Computed values

According to DFT-PBE, the point defect Ga_Be (site 1 of 3) in mercury beryllium sulfide HgBe3S4 [Cm, No. 8] (8.33% Ga) has a unit cell dimension a of 13.79 angstrom, a length of lattice vector b of 3.619 angstrom, a lattice parameter c of 6.347 angstrom, a ⟨d⟩ from the doped site to its 4 NNs of 2.452 angstrom and a relative change in mean atomic volume of 3.054 %.
At the DFT (LDA) level, a (10-10) slab of wurtzite boron nitride (8.8 Å film) shows an IP of 6.66 eV.
According to DFT-HSE06, the lithium copper oxide LiCuO [C2/m, No. 12] has a calculated largest gap near EF of 2.748 eV and a calculated ε(lowest unoccupied) − ε(highest occupied) of 2.748 eV.
At the PET-OMat-S (machine-learned potential) level, Li18Si7Ge [P3m1] shows a K0 of 38 GPa.
According to WC, the (0001) surface of SnGe [P-6m2] (21.1 Å film, hydrogen-capped) has a work function φ of 4.36 eV.
At the DFT-PBE level, Cu3Au-type PtCu3 shows a unit cell dimension a of 3.728 angstrom, a density ρ of 12.36 g/cm³, an average distance from each atom to its closest neighbor of 2.636 angstrom and a shortest interatomic distance d_min of 2.636 angstrom. As measured, it has a = 3.682 Å (ordered Cu3Au type).
According to DFT-PBEsol, the point defect Ga_Si in cobalt zirconium silicide Co2ZrSi2 [I4/mmm, No. 139] (1 in 10) has a unit cell dimension a of 3.717 angstrom, a lattice parameter c of 9.605 angstrom, a ⟨d⟩ from the doped site to its 5 NNs of 2.314 angstrom and a relative change in mean atomic volume of 0.897 %.
According to DFT-r2SCAN, a (11-20) slab of Al-Ir compound AlIr [R-3m, No. 166] (5.6 Å film) has a work function φ of 4.65 eV.